Simulation summary

Within DFT-PBEsol, AlGa2InO6 in R3 (remark: doubtful) is found to have a hole effective mass mh* harmonically averaged over directions of 1.674 m_0.
SnGeO4 in P2/c (-2% biaxial strain in the (001) plane) was studied in DFT-PBE, where its hole effective mass mh* harmonically averaged over directions equals 2.140 m_0, its total energy per atom referenced to zero strain equals 9.690 meV per atom and its average in-plane stress (tensile positive) equals -7.121 GPa.
Within DFT-PBE, InAl3O6 in Cm (on the lattice of InGa3O6) is found to have a hole effective mass mh* harmonically averaged over directions of 5.115 m_0.
Within DFT (r2SCAN), F2I2PbSn in P4mm is found to have a hole effective mass mh* harmonically averaged over directions of 1.240 m_0.
WSeS in P-6m2 (+1.2% biaxial strain in the (0001) plane) was studied in PBE+D3(BJ), where its hole effective mass mh* harmonically averaged over directions equals 0.723 m_0, its total energy per atom referenced to zero strain equals 4.354 meV per atom and its average in-plane stress (tensile positive) equals 3.106 GPa.
BaLaInO4 in I4mm was studied in DFT-PBEsol (remark: doubtful), where its hole effective mass mh* harmonically averaged over directions equals 1.028 m_0.
An ultrathin sheet of PtS2 (in-plane strain: +2%, biaxial) was studied in DFT (r2SCAN), where its hole effective mass mh* harmonically averaged over directions equals 0.789 m_0, its total energy per atom referenced to zero strain equals 10.55 meV per atom and its mean in-plane stress (σxx + σyy)/2 (negative in compression) equals 2.326 N/m.
Within DFT-PBE, Na2CO3 in C2/m (+1.5% biaxial strain in the (001) plane) (remark: doubtful) is found to have a hole effective mass mh* harmonically averaged over directions of 3.399 m_0.
AlIn3N6Sc2 in Amm2 (uniaxial ε_[010] = +3%, ε⊥ = 0) was studied in DFT-PBEsol, where its hole effective mass mh* harmonically averaged over directions equals 0.839 m_0, its total energy per atom referenced to zero strain equals 8.455 meV per atom and its longitudinal stress in uniaxial tension (+) or compression (−) equals 7.659 GPa.
Within DFT-PBEsol, CaO6Sn2Sr in P4/mmm (at 4 GPa) (remark: doubtful) is found to have a hole effective mass mh* harmonically averaged over directions of 0.970 m_0.
Within DFT (LDA), an ultrathin sheet of GaInSSe is found to have a hole effective mass mh* harmonically averaged over directions of 2.491 m_0.
La2LuAlO6 in C2/m (-3.6% uniaxial strain along [010], other dimensions held) was studied in DFT (r2SCAN) (remark: doubtful), where its hole effective mass mh* harmonically averaged over directions equals 1.284 m_0.
Within DFT-PBE, SiC7 in P-43m is found to have a hole effective mass mh* harmonically averaged over directions of 0.417 m_0.
Within DFT (LDA), AlB7N8 in Pmm2 (at 1 GPa) is found to have a hole effective mass mh* harmonically averaged over directions of 1.221 m_0.
AlBP2 in Pm was studied in DFT-PBE, where its hole effective mass mh* harmonically averaged over directions equals 0.364 m_0.
CdMgO3Zn in Cm was studied in DFT (LDA), where its hole effective mass mh* harmonically averaged over directions equals 0.464 m_0.
CdO3Sn in R32 was studied in DFT-PBEsol (remark: doubtful), where its hole effective mass mh* harmonically averaged over directions equals 1.617 m_0.
A sheet of SnPbSSe (+2.25% biaxial strain in its plane) was studied in DFT-PBE, where its hole effective mass mh* harmonically averaged over directions equals 0.246 m_0, its total energy per atom referenced to zero strain equals 9.873 meV per atom and its mean in-plane stress (σxx + σyy)/2 (negative in compression) equals 1.454 N/m.
Within AM05, AlBaCl2GaO3 in P-62c is found to have a hole effective mass mh* harmonically averaged over directions of 0.885 m_0.
Mo4SSe7 in P3m1 was studied in PBE+D3(BJ), where its hole effective mass mh* harmonically averaged over directions equals 1.079 m_0.
Within rSCAN, HfO8Zr3 in Amm2 (remark: doubtful) is found to have a hole effective mass mh* harmonically averaged over directions of 1.653 m_0.
Within DFT (LDA), orthorhombic GeSe (remark: doubtful) is found to have a hole effective mass mh* harmonically averaged over directions of 0.565 m_0.
AlAsClCu in R3m ((0001) in-plane biaxial strain of -2.4%) was studied in vdW-DF-cx, where its hole effective mass mh* harmonically averaged over directions equals 0.334 m_0, its total energy per atom referenced to zero strain equals 9.149 meV per atom and its average in-plane stress (tensile positive) equals -2.887 GPa.
An ultrathin sheet of SeTeW (in-plane strain: +2%, biaxial) was studied in DFT-PBEsol, where its hole effective mass mh* harmonically averaged over directions equals 0.483 m_0, its total energy per atom referenced to zero strain equals 9.757 meV per atom and its mean in-plane stress (σxx + σyy)/2 (negative in compression) equals 2.369 N/m.